First-principles data

- NiSr2 [Pnma]: r2SCAN+rVV10 nearest neighbours (Ni–Ni) 2.29 Å, nearest neighbours (Sr–Ni) 2.97 Å
- LiAlSe2O8 [C2/m]: r2SCAN nearest neighbours (Se–O) 1.60 Å, nearest neighbours (Al–O) 1.85 Å, nearest neighbours (Li–O) 1.98 Å
- Y2CuZn [Fm-3m]: r2SCAN nearest neighbours (Y–Cu) 3.04 Å, nearest neighbours (Y–Zn) 3.04 Å
- Cs4CuSb2Br12 [C2/m]: r2SCAN+U+rVV10 nearest neighbours (Cu–Br) 2.51 Å, nearest neighbours (Sb–Br) 2.64 Å, nearest neighbours (Cs–Br) 3.77 Å
- ZnIrTi6 [Pm-3]: r2SCAN nearest neighbours (Ti–Ti) 2.51 Å, nearest neighbours (Ti–Ir) 2.81 Å, nearest neighbours (Ti–Zn) 2.81 Å
- PbTl4Br6 [R-3c]: r2SCAN+rVV10 nearest neighbours (Pb–Br) 2.99 Å, nearest neighbours (Tl–Br) 3.29 Å
- C14H9MnO7 [P-1]: r2SCAN+rVV10 nearest neighbours (H–C) 1.08 Å, nearest neighbours (C–O) 1.14 Å, nearest neighbours (C–C) 1.38 Å, nearest neighbours (Mn–C) 1.78 Å
- Zn7MgBa3 [Cmcm]: r2SCAN nearest neighbours (Zn–Zn) 2.47 Å, nearest neighbours (Mg–Zn) 3.03 Å, nearest neighbours (Ba–Zn) 3.46 Å
- CoPd9Zn2 [P4/mmm]: r2SCAN nearest neighbours (Co–Pd) 2.72 Å, nearest neighbours (Pd–Pd) 2.72 Å, nearest neighbours (Pd–Zn) 2.72 Å
- Ba2Ni [P42/mnm]: r2SCAN nearest neighbours (Ba–Ni) 3.09 Å
- CsPaSe3 [Pm-3m]: r2SCAN+rVV10 nearest neighbours (Pa–Se) 2.75 Å, nearest neighbours (Cs–Se) 3.89 Å
- BaSbTe2F [P4/nmm]: r2SCAN+rVV10 nearest neighbours (Ba–F) 2.65 Å, nearest neighbours (Sb–Te) 2.75 Å
- La4GaSi3 [Pmm2]: r2SCAN nearest neighbours (Si–Si) 2.52 Å, nearest neighbours (Ga–Si) 2.55 Å, nearest neighbours (La–Ga) 3.18 Å, nearest neighbours (La–Si) 3.18 Å
- MnCa5P4 [Cm]: r2SCAN nearest neighbours (Mn–P) 2.50 Å, nearest neighbours (Ca–P) 2.66 Å
- C5H6MnN2O6 [P21/c]: r2SCAN+U+rVV10 nearest neighbours (O–H) 0.98 Å, nearest neighbours (N–H) 1.02 Å, nearest neighbours (C–H) 1.08 Å, nearest neighbours (C–O) 1.25 Å, nearest neighbours (N–N) 1.32 Å, nearest neighbours (C–N) 1.34 Å
- Nb3In2F9 [C2/m]: r2SCAN nearest neighbours (Nb–F) 2.08 Å, nearest neighbours (In–F) 2.39 Å
- TaSbO5 [P21/m]: r2SCAN nearest neighbours (Sb–O) 1.85 Å, nearest neighbours (Ta–O) 1.90 Å
- Ni6Pr3Si2 [Im-3m]: r2SCAN nearest neighbours (Ni–Si) 2.45 Å, nearest neighbours (Pr–Ni) 2.88 Å
- Y3RhGa3 [C2/m]: r2SCAN nearest neighbours (Rh–Ga) 2.47 Å, nearest neighbours (Ga–Ga) 2.58 Å, nearest neighbours (Y–Ga) 2.98 Å
- MoTiSr3O7 [Imm2]: r2SCAN+U nearest neighbours (Mo–O) 1.95 Å, nearest neighbours (Ti–O) 1.95 Å, nearest neighbours (Sr–O) 2.44 Å
- AlLi5S4 [Pmmn]: r2SCAN nearest neighbours (Al–S) 2.25 Å, nearest neighbours (Li–S) 2.43 Å
- C8H10Br3Cu2NO2 [P-1]: r2SCAN+rVV10 nearest neighbours (H–C) 1.08 Å, nearest neighbours (C–O) 1.21 Å, nearest neighbours (N–C) 1.35 Å, nearest neighbours (C–C) 1.37 Å, nearest neighbours (Cu–Br) 2.35 Å
- Zn3Ni12Mo [P4/mmm]: r2SCAN nearest neighbours (Ni–Zn) 2.48 Å, nearest neighbours (Ni–Ni) 2.50 Å, nearest neighbours (Mo–Ni) 2.51 Å
- OsSr2H6 [Fm-3m]: r2SCAN nearest neighbours (Os–H) 1.72 Å, nearest neighbours (Sr–H) 2.70 Å
- In3Au2Pd2 [Cmmm]: r2SCAN nearest neighbours (Au–Au) 2.76 Å, nearest neighbours (Au–In) 2.84 Å, nearest neighbours (Pd–In) 2.84 Å
- ordered Mg0.5Cd0.5Se [Pc]: r2SCAN+rVV10 nearest neighbours (Mg–Se) 2.56 Å, nearest neighbours (Cd–Se) 2.64 Å
- RhFeCeSi2 [I-4m2]: r2SCAN nearest neighbours (Fe–Si) 2.36 Å, nearest neighbours (Rh–Si) 2.36 Å, nearest neighbours (Ce–Si) 3.16 Å
- HfVO4 [I41md]: r2SCAN+U nearest neighbours (V–O) 1.89 Å, nearest neighbours (Hf–O) 2.04 Å
- Bi12Rh3Cl2 [Fddd]: r2SCAN+rVV10 nearest neighbours (Rh–Bi) 2.81 Å, nearest neighbours (Bi–Cl) 3.31 Å
- Ga2IrRhNi2Ti2 [P-4m2]: r2SCAN nearest neighbours (Ni–Ga) 2.59 Å, nearest neighbours (Rh–Ga) 2.59 Å, nearest neighbours (Ti–Ir) 2.60 Å, nearest neighbours (Ti–Ni) 2.60 Å
- Sc5PtGa4 [P4/mmm]: r2SCAN nearest neighbours (Sc–Pt) 2.84 Å, nearest neighbours (Sc–Ga) 2.89 Å
- AlMnFe2 [I4mm]: r2SCAN nearest neighbours (Fe–Fe) 2.56 Å, nearest neighbours (Mn–Al) 2.56 Å